SrAl2C2 [P-3m1], (0001) biaxial strain, ε = +0.5% by PET-OMat-S (machine-learned potential) => cell volume per atom 14.5 Å³/atom